Relaxed structures from a DFT study of Pd on Ga's site in GaAl3P4 (P-43m)

They can include metastable forms and reference structures, such as a clean host or a free molecule. Learned potentials proposed many of the starting structures, and made any amorphous part.

A periodic cell (Al18Ga5P24Pd, charge -1), relaxed in r2SCAN:
48
Lattice="-5.4726 -5.4726 5.4726 -5.4726 5.4726 5.4726 -5.4726 0 -10.9453" pbc="T T T"
P -6.898 1.389 -6.835
Al -8.236 -2.827 -5.456
Ga -5.526 0.002 -5.499
Al -8.228 2.835 -5.494
P -4.147 1.374 -4.153
P -12.264 -1.429 -4.15
P -6.876 -1.388 -4.118
P -9.593 1.431 -4.125
P -9.521 -4.234 -4.046
Al -10.92 -2.822 -2.761
Al -13.589 -0.015 -2.809
Al -8.232 0.022 -2.772
Al -2.795 0.001 -2.813
Al -10.968 2.826 -2.758
Al -5.484 -2.736 -2.74
P -9.572 -1.38 -1.401
P -4.123 -1.355 -1.395
P -12.282 1.375 -1.4
P -6.852 1.364 -1.382
P -9.568 4.112 -1.349
Al -8.208 -2.727 -0.003
Ga -10.929 0 -0.015
Ga -5.483 -0.001 0.007
Al -8.208 2.73 -0.002
P -6.845 4.114 1.342
P -12.292 -1.351 1.388
P -6.841 -1.38 1.394
P -1.433 -1.233 1.429
P -9.565 1.364 1.378
P -4.135 1.376 1.394
Al -10.934 -2.736 2.733
Al -5.493 -2.823 2.756
Al -13.621 0.004 2.806
Al -8.184 0.021 2.765
Al -2.824 -0.012 2.802
Al -5.447 2.827 2.751
P -6.897 -4.237 4.041
P -9.54 -1.39 4.111
P -4.147 -1.431 4.141
P -12.268 1.374 4.149
P -6.822 1.43 4.117
Al -8.18 -2.826 5.45
Ga -10.888 0.003 5.492
Ga -5.471 0.004 5.468
Al -8.187 2.832 5.487
Pd -5.473 5.454 5.47
P -9.515 1.389 6.832
P -9.511 -1.233 9.509

A periodic cell (Al18Ga5P24Pd, charge -1, atomic moments summing to 1.2 μB), relaxed in r2SCAN:
48
Lattice="-5.4726 -5.4726 5.4726 -5.4726 5.4726 5.4726 -5.4726 0 -10.9453" pbc="T T T"
P -6.832 1.361 -6.854
Al -8.213 -2.752 -5.479
Ga -5.465 -0.001 -5.489
Al -8.191 2.756 -5.512
P -9.578 -4.132 -4.152
P -6.843 -1.365 -4.116
P -9.572 1.401 -4.121
Al -10.93 -2.769 -2.778
Al -13.636 -0.005 -2.767
Al -8.213 0.018 -2.757
Al -10.966 2.779 -2.766
Al -5.478 -2.73 -2.741
Al -2.73 0.017 -2.712
P -6.844 -4.1 -1.372
P -9.568 -1.373 -1.393
P -4.112 -1.37 -1.371
P -14.955 -1.346 -1.426
P -12.295 1.378 -1.383
P -6.841 1.372 -1.368
P -9.563 4.11 -1.385
Al -8.208 -2.728 -0.003
Ga -10.941 -0.004 -0.017
Ga -5.474 -0.005 0.01
Al -8.208 2.747 -0.003
P -9.572 -4.1 1.367
P -12.303 -1.368 1.365
P -6.846 -1.374 1.387
P -1.456 -1.339 1.417
P -9.574 1.371 1.364
P -4.122 1.378 1.376
P -6.851 4.112 1.378
Al -10.939 -2.73 2.735
Al -13.685 0.017 2.706
Al -5.485 -2.769 2.773
Al -8.201 0.018 2.751
Al -2.778 -0.004 2.76
Al -5.45 2.778 2.759
P -6.841 -4.13 4.147
P -9.572 -1.365 4.109
P -4.123 -1.373 4.12
P -6.843 1.402 4.116
Al -8.203 -2.749 5.473
Ga -10.949 -0.001 5.48
Ga -5.471 0.007 5.468
Al -8.222 2.758 5.507
Pd -5.47 5.352 5.464
P -6.817 -1.371 6.818
P -9.584 1.362 6.849

A periodic cell (Al18Ga5P24Pd, charge +1), relaxed in r2SCAN:
48
Lattice="-5.4726 -5.4726 5.4726 -5.4726 5.4726 5.4726 -5.4726 0 -10.9453" pbc="T T T"
P -6.845 1.36 -6.846
Al -8.196 -2.747 -5.531
Ga -5.474 -0.016 -5.47
Al -8.159 2.76 -5.469
P -9.587 -4.189 -4.214
P -6.873 -1.382 -4.121
P -9.578 1.418 -4.13
P -4.102 1.365 -4.091
Al -10.969 -2.791 -2.791
Al -5.5 -2.746 -2.755
Al -13.591 0.039 -2.813
Al -8.225 0.015 -2.762
Al -10.934 2.815 -2.784
Al -2.776 -0.039 -2.713
Al -5.467 2.726 -2.723
P -6.865 -4.107 -1.387
P -9.57 -1.406 -1.422
P -4.169 -1.369 -1.364
P -14.909 -1.28 -1.418
P -12.277 1.4 -1.42
P -6.861 1.365 -1.365
P -9.569 4.117 -1.377
Al -8.218 -2.745 -0.002
Ga -10.92 0 -0.042
Ga -5.517 0 0.036
Al -8.218 2.735 0.001
P -12.268 -1.366 1.362
P -6.865 -1.407 1.42
P -1.526 -1.264 1.406
P -9.576 1.363 1.364
P -4.162 1.399 1.415
P -6.867 4.124 1.374
Al -13.663 -0.043 2.711
Al -5.476 -2.794 2.794
Al -8.21 0.016 2.759
Al -2.847 0.04 2.81
Al -5.508 2.81 2.776
P -9.568 -1.378 4.114
P -4.154 -1.379 4.134
P -6.859 1.417 4.133
P -6.861 -4.193 4.223
Al -8.247 -2.743 5.524
Ga -10.959 -0.012 5.465
Ga -5.482 0.031 5.474
Al -8.276 2.762 5.471
Pd -5.475 5.28 5.468
P -6.816 -1.378 6.808
P -9.595 1.362 6.85

A periodic cell (Al18Ga5P24Pd, charge +1, atomic moments summing to 1.2 μB), relaxed in r2SCAN:
48
Lattice="-5.4726 -5.4726 5.4726 -5.4726 5.4726 5.4726 -5.4726 0 -10.9453" pbc="T T T"
P -6.866 1.384 -6.827
Al -8.202 -2.76 -5.499
Ga -5.491 -0.007 -5.474
Al -8.207 2.778 -5.446
P -9.548 -4.165 -4.073
P -6.862 -1.385 -4.11
P -9.579 1.389 -4.115
P -4.119 1.371 -4.119
Al -13.628 0.033 -2.788
Al -8.213 0.005 -2.752
Al -2.781 -0.035 -2.786
Al -10.962 -2.757 -2.732
Al -5.465 2.727 -2.731
Al -10.912 2.774 -2.745
P -9.563 -1.383 -1.39
P -4.129 -1.362 -1.383
P -12.29 1.381 -1.395
P -6.847 1.362 -1.374
P -9.569 4.11 -1.355
Al -8.208 -2.744 -0.003
Ga -10.921 0 -0.014
Ga -5.49 -0.002 0.006
Al -8.206 2.725 -0.003
P -6.843 4.115 1.345
P -12.284 -1.359 1.374
P -6.85 -1.384 1.383
P -1.401 -1.296 1.395
P -9.565 1.365 1.37
P -4.127 1.38 1.389
Al -5.453 -2.759 2.727
Al -8.201 0.005 2.744
Al -10.952 2.727 2.724
Al -5.503 2.775 2.735
Al -13.632 -0.035 2.778
Al -2.787 0.034 2.781
P -6.872 -4.166 4.073
P -9.553 -1.385 4.101
P -4.12 -1.392 4.116
P -12.299 1.373 4.112
P -6.836 1.39 4.109
Al -8.206 2.778 5.439
Pd -5.473 -5.463 5.473
Al -8.214 -2.759 5.493
Ga -10.921 -0.004 5.462
Ga -5.472 0.009 5.469
P -6.823 -1.39 6.824
P -9.55 1.384 6.824
P -9.547 -1.296 9.548

A periodic cell (Al18Ga5P24Pd, charge +3), relaxed in r2SCAN:
48
Lattice="-5.4726 -5.4726 5.4726 -5.4726 5.4726 5.4726 -5.4726 0 -10.9453" pbc="T T T"
P -6.858 1.378 -6.823
Al -8.18 -2.709 -5.536
Ga -5.479 -0.013 -5.458
Al -8.205 2.734 -5.404
P -9.594 -4.13 -4.125
P -6.863 -1.38 -4.102
P -9.58 1.356 -4.104
P -4.108 1.37 -4.099
Al -2.782 -0.061 -2.763
Al -11.009 -2.716 -2.713
Al -8.208 -0.009 -2.732
Al -10.879 2.735 -2.73
Al -5.477 2.716 -2.726
P -6.856 -4.102 -1.383
P -9.565 -1.391 -1.384
P -4.147 -1.365 -1.37
P -12.307 1.379 -1.387
P -6.853 1.365 -1.367
P -9.581 4.113 -1.356
Al -8.217 -2.759 -0.003
Ga -10.928 -0.009 -0.013
Ga -5.507 -0.002 0.01
Pd -0.019 0.011 0.013
Al -8.218 2.72 -0.004
P -12.29 -1.365 1.366
P -6.865 -1.391 1.377
P -1.383 -1.348 1.356
P -9.578 1.365 1.365
P -4.131 1.385 1.39
P -6.858 4.115 1.352
Al -5.431 -2.715 2.707
Al -8.226 -0.014 2.726
Al -10.961 2.717 2.718
Al -5.563 2.738 2.728
Al -13.653 -0.063 2.758
Al -2.772 0.059 2.765
P -6.841 -4.132 4.122
P -9.573 -1.386 4.094
P -4.112 -1.367 4.1
P -6.861 1.356 4.103
Ga -10.955 -0.018 5.447
Al -8.238 2.73 5.402
Al -8.25 -2.71 5.532
Ga -5.482 0.014 5.471
P -6.854 -1.36 6.847
P -9.589 1.374 6.825
Al -8.195 0.063 8.178
P -9.604 -1.329 9.603

A periodic cell (Al18Ga5P24Pd, charge -3), relaxed in r2SCAN:
48
Lattice="-5.4726 -5.4726 5.4726 -5.4726 5.4726 5.4726 -5.4726 0 -10.9453" pbc="T T T"
P -6.829 1.369 -6.865
P -9.567 -1.358 -6.848
Al -8.235 2.758 -5.55
Ga -5.455 0.019 -5.51
Al -8.239 -2.751 -5.435
P -9.575 -4.082 -4.107
P -6.819 -1.342 -4.119
P -9.573 1.387 -4.112
P -12.293 4.108 -4.112
Al -10.901 -2.748 -2.775
Al -8.212 0.017 -2.756
Al -11.008 2.751 -2.763
Al -5.465 -2.709 -2.733
Al -13.705 -0.049 -2.711
Al -2.686 0.068 -2.714
P -6.833 -4.09 -1.363
P -4.068 -1.364 -1.381
P -9.581 -1.338 -1.362
P -12.325 1.362 -1.354
P -6.834 1.388 -1.386
P -9.566 4.099 -1.396
Al -8.202 -2.705 -0.007
Pd -16.403 0.001 -0.011
Ga -10.965 0.011 0.01
Ga -5.437 0.016 -0.027
Al -8.2 2.764 -0.007
P -6.818 -1.336 1.342
P -4.073 1.363 1.337
P -9.571 -4.089 1.351
P -12.336 -1.364 1.364
P -9.569 1.387 1.369
P -6.833 4.102 1.379
Al -10.94 -2.707 2.716
Al -2.694 -0.052 2.692
Al -8.188 0.017 2.737
Al -13.716 0.069 2.697
Al -5.393 2.75 2.743
Al -5.497 -2.746 2.755
P -6.821 -4.083 4.085
P -9.578 -1.344 4.099
P -6.83 1.389 4.094
Al -8.158 -2.752 5.414
Ga -10.943 0.017 5.49
Ga -5.467 -0.011 5.464
Al -8.168 2.76 5.532
P -6.833 -1.36 6.831
P -9.572 1.369 6.846
P -9.576 -1.368 9.561

A periodic cell (Al18Ga5P24Pd, charge -2, atomic moments summing to 0.6 μB), relaxed in r2SCAN:
48
Lattice="-5.4726 -5.4726 5.4726 -5.4726 5.4726 5.4726 -5.4726 0 -10.9453" pbc="T T T"
P -6.873 -1.315 -9.542
P -6.868 1.372 -6.849
Ga -5.497 0.003 -5.504
Al -8.232 2.792 -5.519
Al -8.243 -2.794 -5.44
P -9.549 -4.156 -4.065
P -6.851 -1.37 -4.116
P -9.586 1.405 -4.118
P -4.129 1.374 -4.139
Al -10.915 -2.787 -2.763
Al -13.648 -0.037 -2.755
Al -8.224 0.017 -2.763
Al -2.746 0.034 -2.764
Al -10.991 2.782 -2.756
Al -5.476 -2.726 -2.733
P -9.576 -1.362 -1.379
P -4.097 -1.362 -1.387
P -12.305 1.363 -1.37
P -6.846 1.373 -1.38
P -9.572 4.102 -1.372
Al -8.207 -2.721 -0.002
Ga -10.948 -0.002 0.001
Ga -5.467 -0.002 -0.007
Al -8.208 2.745 -0.003
P -12.318 -1.36 1.381
P -6.837 -1.361 1.374
P -9.57 1.372 1.375
P -4.11 1.363 1.364
P -6.843 4.103 1.364
Al -10.94 -2.726 2.726
Al -2.765 -0.037 2.748
Al -5.424 2.782 2.749
Al -5.498 -2.787 2.757
Al -13.669 0.035 2.758
Al -8.192 0.017 2.756
P -6.866 -4.157 4.059
P -9.564 -1.373 4.109
P -4.124 -1.398 4.122
P -12.286 1.374 4.134
P -6.829 1.405 4.111
Al -8.171 -2.794 5.434
Ga -10.918 0.003 5.496
Ga -5.471 -0.009 5.469
Al -8.184 2.79 5.512
Pd -5.472 5.458 5.469
P -6.816 -1.397 6.816
P -9.547 1.371 6.843
P -9.542 -1.315 9.533

A periodic cell (Al18Ga5P24Pd, atomic moments summing to 0.6 μB), relaxed in r2SCAN:
48
Lattice="-5.4726 -5.4726 5.4726 -5.4726 5.4726 5.4726 -5.4726 0 -10.9453" pbc="T T T"
P -9.613 -1.39 -6.803
P -6.856 1.388 -6.827
Al -8.223 -2.785 -5.485
Ga -10.937 0.035 -5.476
Ga -5.487 -0.002 -5.473
Al -8.187 2.815 -5.483
P -9.586 -4.209 -4.134
P -12.26 -1.389 -4.147
P -6.871 -1.38 -4.116
P -9.577 1.44 -4.125
Al -10.937 -2.789 -2.769
Al -13.573 0.03 -2.829
Al -8.218 0.031 -2.764
Al -2.754 -0.008 -2.756
Al -5.479 -2.73 -2.749
Al -10.941 2.819 -2.746
P -14.926 -1.257 -1.47
P -6.825 -4.09 -1.362
P -9.56 -1.382 -1.409
P -4.129 -1.35 -1.383
P -12.279 1.392 -1.399
P -6.842 1.374 -1.371
P -9.555 4.127 -1.358
Al -8.204 -2.726 0
Ga -10.915 0.007 -0.027
Ga -5.485 0.004 0.019
Al -8.202 2.741 0
P -6.841 4.129 1.35
P -9.58 -4.095 1.36
P -6.839 -1.384 1.405
P -12.275 -1.345 1.378
P -9.562 1.371 1.371
P -4.128 1.392 1.395
P -1.48 -1.254 1.466
Al -10.926 -2.729 2.742
Al -13.649 0 2.749
Al -5.463 2.818 2.743
Al -5.464 -2.791 2.767
Al -8.187 0.026 2.76
Al -2.829 0.035 2.826
P -6.824 -4.212 4.13
P -9.534 -1.383 4.114
P -6.828 1.437 4.12
Al -8.18 -2.785 5.483
Ga -10.912 0.005 5.466
Al -8.214 2.814 5.478
Pd -5.47 5.265 5.469
P -9.544 1.388 6.828

A periodic cell (Al18Ga5P24Pd, atomic moments summing to 1.8 μB), relaxed in r2SCAN:
48
Lattice="-5.4726 -5.4726 5.4726 -5.4726 5.4726 5.4726 -5.4726 0 -10.9453" pbc="T T T"
P -6.84 1.373 -6.843
Al -8.205 -2.73 -5.483
Ga -5.47 -0.002 -5.478
Al -8.21 2.74 -5.47
P -9.566 -4.091 -4.097
P -6.84 -1.367 -4.104
P -9.573 1.368 -4.106
Al -10.951 -2.731 -2.739
Al -8.206 0.003 -2.74
Al -2.736 -0.001 -2.741
Al -10.935 2.737 -2.739
Al -5.471 2.735 -2.738
P -6.839 -4.1 -1.37
P -9.569 -1.368 -1.373
P -4.103 -1.37 -1.376
P -12.313 1.371 -1.371
P -6.839 1.369 -1.37
P -9.571 4.106 -1.373
Al -8.207 -2.736 -0.004
Ga -10.944 -0.004 -0.004
Ga -5.469 -0.002 -0.004
Pd -0.002 0.002 0.001
Al -8.208 2.738 -0.004
P -9.575 -4.1 1.363
P -12.31 -1.37 1.369
P -6.843 -1.368 1.365
P -1.38 -1.379 1.38
P -9.575 1.369 1.363
P -4.102 1.373 1.366
P -6.844 4.105 1.365
Al -5.464 -2.731 2.732
Al -13.677 0 2.733
Al -8.208 0.002 2.732
Al -2.736 0.008 2.736
Al -10.944 2.736 2.731
Al -5.48 2.739 2.734
P -6.849 -4.091 4.091
P -9.574 -1.367 4.096
P -4.1 -1.367 4.1
P -6.842 1.367 4.1
Al -8.209 -2.73 5.475
Ga -10.943 -0.004 5.47
Ga -5.471 -0.001 5.469
Al -8.205 2.738 5.463
P -6.843 -1.364 6.841
P -9.577 1.372 6.837
Al -8.208 0.01 8.204
P -9.567 -1.373 9.565

A periodic cell (Al18Ga5P24Pd, charge +2, atomic moments summing to 0.6 μB), relaxed in r2SCAN:
48
Lattice="-5.4726 -5.4726 5.4726 -5.4726 5.4726 5.4726 -5.4726 0 -10.9453" pbc="T T T"
P -6.849 1.368 -6.835
Al -8.186 -2.727 -5.534
Ga -5.474 -0.016 -5.464
Al -8.179 2.741 -5.434
P -9.589 -4.151 -4.16
P -6.866 -1.381 -4.113
P -9.578 1.383 -4.116
P -4.106 1.367 -4.094
Al -10.903 2.768 -2.755
Al -10.987 -2.749 -2.746
Al -2.782 -0.054 -2.74
Al -8.213 0.001 -2.747
Al -5.472 2.721 -2.723
P -6.862 -4.104 -1.384
P -9.566 -1.395 -1.4
P -4.16 -1.369 -1.367
P -14.991 -1.313 -1.38
P -12.294 1.386 -1.402
P -6.855 1.363 -1.366
P -9.573 4.112 -1.367
Al -8.219 -2.752 -0.002
Ga -10.923 -0.003 -0.025
Ga -5.513 -0.001 0.023
Al -8.216 2.726 -0.001
P -12.279 -1.368 1.363
P -6.869 -1.396 1.396
P -1.452 -1.313 1.383
P -9.578 1.365 1.364
P -4.147 1.389 1.402
P -6.861 4.119 1.362
Al -5.452 -2.749 2.743
Al -13.657 -0.055 2.736
Al -8.222 0.001 2.742
Al -10.967 2.721 2.718
Al -2.805 0.05 2.785
Al -5.538 2.769 2.752
P -9.571 -1.381 4.106
P -4.131 -1.373 4.115
P -6.86 1.383 4.117
P -6.86 -4.147 4.162
Al -8.257 2.744 5.433
Al -8.253 -2.724 5.531
Ga -10.958 -0.014 5.454
Ga -5.482 0.02 5.473
Pd -5.486 5.411 5.47
P -6.836 -1.369 6.83
P -9.59 1.367 6.836
Al -8.16 0.049 8.157

A periodic cell (Al18Ga5P24Pd, charge +1), relaxed in r2SCAN:
48
Lattice="-5.4726 -5.4726 5.4726 -5.4726 5.4726 5.4726 -5.4726 0 -10.9453" pbc="T T T"
P -6.828 1.35 -6.891
Al -8.145 -2.725 -5.553
Ga -5.452 -0.005 -5.504
Al -8.122 2.737 -5.48
P -9.499 -4.175 -4.225
P -9.553 1.398 -4.157
P -6.839 -1.365 -4.144
Al -10.938 -2.794 -2.821
Al -13.595 0.036 -2.783
Al -8.202 0.012 -2.778
Al -10.897 2.817 -2.832
Al -2.806 -0.04 -2.729
Al -5.454 2.724 -2.738
P -9.544 -1.408 -1.443
P -4.182 -1.372 -1.367
P -12.244 1.415 -1.448
P -6.853 1.37 -1.377
P -9.546 4.126 -1.41
P -14.919 -1.289 -1.349
Ga -10.894 0 -0.07
Al -8.206 -2.748 -0.016
Ga -5.519 0.01 0.034
Al -8.21 2.74 -0.014
P -12.238 -1.37 1.336
P -1.494 -1.291 1.326
P -9.565 1.364 1.347
P -9.57 -4.106 1.357
P -6.863 -1.406 1.408
P -4.174 1.42 1.417
P -6.869 4.125 1.379
Al -13.615 -0.038 2.694
Al -8.211 0.011 2.745
Al -10.965 2.725 2.701
Al -5.485 -2.795 2.793
Al -2.823 0.033 2.75
Al -5.519 2.819 2.805
P -9.58 -1.364 4.107
P -4.127 -1.385 4.106
P -12.317 1.365 4.081
P -6.867 1.4 4.13
P -6.931 -4.178 4.193
Al -8.272 -2.723 5.516
Ga -10.962 -0.009 5.471
Ga -5.473 0.017 5.458
Al -8.294 2.741 5.454
Pd -5.472 5.411 5.455
P -6.82 -1.382 6.807
P -9.595 1.354 6.862

A periodic cell (Al36Ga11P48Pd, charge -1, atomic moments summing to 1.2 μB), relaxed in r2SCAN:
96
Lattice="5.4726 10.9453 5.4726 5.4726 5.4726 -10.9453 -5.4726 10.9453 -5.4726" pbc="T T T"
Al -0.008 13.707 -13.695
P 1.38 15.039 -12.304
Pd 5.462 5.589 -10.952
Al 2.738 13.67 -10.938
Ga 0.002 16.411 -10.95
Al 2.738 19.157 -10.948
P 4.109 9.544 -9.584
P 1.374 12.302 -9.569
P -1.364 15.039 -9.575
P 4.108 15.042 -9.574
P 1.373 17.785 -9.578
P 6.816 17.793 -9.6
P 4.1 20.53 -9.576
Al 5.503 8.168 -8.228
Al 2.746 10.916 -8.217
Al 0.001 13.669 -8.203
Al 5.479 13.675 -8.204
Al 2.739 16.413 -8.209
Al 0.002 19.15 -8.209
Al 5.472 19.159 -8.21
Al 2.735 21.901 -8.21
P 4.106 6.837 -6.848
P 1.372 9.564 -6.84
P 6.836 9.574 -6.844
P -1.376 12.31 -6.845
P 4.098 12.308 -6.849
P 1.369 15.048 -6.84
P 6.841 15.052 -6.849
P 4.098 17.791 -6.843
P 1.367 20.526 -6.845
P 6.835 20.529 -6.838
P 4.101 23.273 -6.845
Al -2.753 8.24 -5.48
Al 2.745 8.196 -5.473
Ga -0.003 10.939 -5.476
Ga 5.478 10.949 -5.472
Al 2.737 13.677 -5.472
Al 8.236 13.719 -5.462
Ga -0.002 16.42 -5.469
Ga 5.48 16.421 -5.476
Al 8.218 19.127 -5.512
Al 2.732 19.158 -5.468
Ga 5.465 21.897 -5.479
Al -2.753 13.642 -5.446
P 1.378 6.83 -4.1
P -1.356 9.569 -4.095
P 4.106 9.575 -4.104
P 1.368 12.313 -4.103
P 6.848 12.329 -4.11
P -1.371 15.048 -4.109
P 4.1 15.055 -4.107
P 9.615 15.076 -4.12
P 1.359 17.801 -4.097
P 6.85 17.788 -4.104
P 4.099 20.527 -4.103
P -4.043 12.264 -4.048
Al 8.23 16.401 -2.758
Al 2.73 5.444 -2.728
Al 0.006 8.197 -2.736
Al -2.705 10.941 -2.707
Al 2.735 10.941 -2.734
Al -0.002 13.684 -2.736
Al 5.474 13.686 -2.738
Al -2.731 16.413 -2.73
Al 2.732 16.428 -2.737
Al 0.007 19.193 -2.709
Al 5.471 19.152 -2.746
Al 2.71 21.877 -2.718
P 1.362 4.072 -1.365
P -1.368 6.833 -1.368
P 4.097 6.835 -1.377
P 1.369 9.569 -1.367
P -1.355 12.319 -1.356
P 4.099 12.319 -1.374
P 1.367 15.056 -1.372
P 6.84 15.053 -1.373
P -1.374 17.8 -1.373
P 4.095 17.803 -1.373
P 1.345 20.556 -1.327
Ga 0.001 5.452 0
Al 2.741 8.204 0.004
Ga -0.003 10.95 -0.003
Ga 5.468 10.947 0.004
Al 2.732 13.686 0.001
Al 8.201 13.68 -0.001
Ga -0.001 16.432 0
Ga 5.465 16.429 -0.011
P 1.371 6.832 1.369
P 4.095 9.579 1.366
P 6.839 12.316 1.371
P 4.108 15.059 1.357
P 1.372 17.797 1.371
Al 2.709 10.965 2.708
Al 5.436 13.659 2.737
Al 2.731 16.414 2.73
P 4.033 12.312 4.024

A periodic cell (Al36Ga11P48Pd, charge -3), relaxed in r2SCAN:
96
Lattice="5.4726 10.9453 5.4726 5.4726 5.4726 -10.9453 -5.4726 10.9453 -5.4726" pbc="T T T"
P 1.361 15.044 -12.336
Al 2.723 13.684 -10.963
Ga -0.008 16.405 -10.965
Al 2.741 19.155 -10.958
P 4.108 9.555 -9.583
P 1.372 12.306 -9.581
P -1.376 15.037 -9.576
P 4.104 15.04 -9.582
P 1.372 17.78 -9.585
P 4.101 20.522 -9.575
Al 5.525 8.169 -8.244
Al 2.747 10.923 -8.226
Al -0.015 13.653 -8.208
Al 5.49 13.686 -8.2
Al 2.74 16.407 -8.213
Al 0.002 19.14 -8.208
Al 5.49 19.153 -8.216
Al 2.732 21.888 -8.199
Al 5.412 24.653 -8.246
P 4.102 6.833 -6.865
P 1.369 9.564 -6.851
P 1.369 15.028 -6.855
P 4.115 17.777 -6.854
P 6.833 9.583 -6.834
P -1.392 12.305 -6.844
P 4.104 12.307 -6.849
P 6.863 15.04 -6.837
P 1.37 20.503 -6.835
P 6.839 20.525 -6.84
P 4.101 23.249 -6.832
Al 2.738 8.18 -5.489
Pd -5.47 10.942 -5.472
Ga -0.019 10.933 -5.481
Ga 5.474 10.938 -5.458
Al 2.739 13.667 -5.472
Ga 0.016 16.41 -5.473
Ga 5.499 16.407 -5.471
Al 2.755 19.139 -5.466
Al 8.248 19.112 -5.531
Ga 5.466 21.874 -5.483
Al 2.718 24.596 -5.464
Al -2.771 13.641 -5.421
Al 8.246 13.706 -5.414
P 1.365 6.833 -4.102
P -1.391 9.573 -4.112
P 4.092 9.555 -4.106
P -4.11 12.31 -4.11
P 1.362 12.307 -4.102
P 6.831 12.302 -4.099
P 4.112 15.03 -4.104
P 9.577 15.048 -4.107
P -1.36 15.056 -4.114
P 1.376 17.774 -4.117
P 6.872 17.774 -4.109
P 4.126 20.509 -4.109
Al -0.017 8.212 -2.751
Al -2.782 10.988 -2.782
Al 8.24 16.347 -2.767
Al 5.483 19.122 -2.757
Al 2.721 5.451 -2.726
Al 2.733 10.934 -2.735
Al -0.012 13.683 -2.734
Al 5.481 13.666 -2.718
Al -2.717 16.415 -2.719
Al 2.749 16.415 -2.742
Al 0.061 19.179 -2.702
Al 2.707 21.82 -2.708
P 1.365 4.082 -1.366
P -1.379 6.836 -1.381
P 4.098 6.835 -1.369
P 1.364 9.568 -1.37
P -1.375 12.302 -1.377
P 4.093 12.304 -1.359
P 1.372 15.049 -1.374
P -1.365 17.803 -1.368
P 4.113 17.777 -1.373
P 1.367 20.521 -1.371
P 6.837 15.037 -1.348
Al 2.698 19.18 -0.061
Ga -0.002 5.456 -0.004
Al 2.745 8.213 0.016
Ga 5.477 10.935 0.024
Ga -0.001 10.963 -0.002
Al 2.73 13.68 0.014
Ga 0.001 16.432 0
Ga 5.462 16.402 -0.007
P 1.375 6.833 1.374
P 4.11 9.567 1.387
P 1.373 12.295 1.372
P 6.839 12.302 1.397
P 4.105 15.052 1.364
P 1.364 17.804 1.365
Al 2.717 16.41 2.716
Al 2.783 10.984 2.78
Al 5.417 13.641 2.772
P 4.114 12.303 4.109

A periodic cell (Al36Ga11P48Pd, charge -2, atomic moments summing to 0.6 μB), relaxed in r2SCAN:
96
Lattice="5.4726 10.9453 5.4726 5.4726 5.4726 -10.9453 -5.4726 10.9453 -5.4726" pbc="T T T"
P 1.385 17.717 -15.02
P 1.371 15.044 -12.315
Al 2.73 13.675 -10.952
Ga 0 16.413 -10.953
Al 2.739 19.16 -10.953
P 4.107 9.536 -9.583
P 1.379 12.3 -9.577
P -1.365 15.036 -9.577
P 4.108 15.037 -9.583
P 1.373 17.788 -9.575
P 4.108 20.529 -9.584
Al 5.512 8.148 -8.236
Al 2.746 10.91 -8.221
Al 0.001 13.662 -8.208
Al 5.48 13.677 -8.202
Al 2.744 16.41 -8.215
Al 5.483 19.161 -8.214
Al 2.741 21.897 -8.21
Al 5.429 24.677 -8.238
P 9.545 17.736 -6.866
P 4.104 17.788 -6.852
P 4.096 6.837 -6.843
P 1.37 9.563 -6.838
P 6.836 9.578 -6.847
P -1.372 12.31 -6.849
P 4.097 12.303 -6.848
P 1.368 15.046 -6.85
P 6.844 15.046 -6.848
P 1.368 20.522 -6.847
P 6.848 20.525 -6.845
P 4.103 23.266 -6.844
Al 2.738 8.19 -5.469
Ga -0.01 10.938 -5.474
Ga 5.482 10.946 -5.467
Al 2.736 13.678 -5.476
Ga 0.003 16.415 -5.465
Ga 5.485 16.416 -5.476
Al 8.233 19.099 -5.522
Al 2.746 19.157 -5.473
Ga 5.479 21.889 -5.499
Al -2.772 13.614 -5.43
Al 8.241 13.741 -5.427
P 1.369 6.827 -4.093
P -1.37 9.57 -4.102
P 4.097 9.575 -4.104
P 1.369 12.315 -4.103
P 6.842 12.323 -4.102
P -1.377 15.046 -4.112
P 4.099 15.048 -4.107
P 9.551 15.109 -4.067
P 1.373 17.79 -4.111
P 6.845 17.786 -4.101
P 4.138 20.521 -4.133
Al 2.748 21.853 -2.753
Al 2.724 5.436 -2.726
Al -0.007 8.202 -2.742
Al 5.47 8.205 -2.736
Al 2.729 10.939 -2.73
Al -2.732 10.962 -2.732
Al -0.006 13.688 -2.734
Al 5.476 13.686 -2.729
Al -2.72 16.427 -2.722
Al 2.736 16.424 -2.734
Al 8.192 16.386 -2.726
Al 5.471 19.143 -2.747
Al 0.05 19.207 -2.712
P 1.36 4.061 -1.366
P -1.373 6.831 -1.372
P 4.097 6.83 -1.377
P 1.364 9.565 -1.366
P -1.357 12.316 -1.359
P 4.094 12.317 -1.373
P 1.364 15.056 -1.365
P -1.367 17.829 -1.37
P 4.105 17.788 -1.369
P 1.41 20.566 -1.403
P 6.819 15.047 -1.337
Ga -0.002 5.441 -0.001
Al 2.744 8.204 0.006
Ga 5.468 10.944 0.009
Ga 0 10.955 -0.001
Al 2.734 13.688 0.01
Al 8.197 13.667 0.002
Ga 5.451 16.413 0.007
Ga 0.002 16.455 0
Al 2.712 19.202 -0.049
Pd 0.002 21.878 -0.006
P 1.369 6.832 1.368
P 4.099 9.573 1.37
P 1.355 12.313 1.353
P 6.844 12.308 1.374
P 4.101 15.052 1.377
P 1.37 17.825 1.366
Al 2.735 10.972 2.733
Al 2.719 16.421 2.72
Al 5.421 13.621 2.762
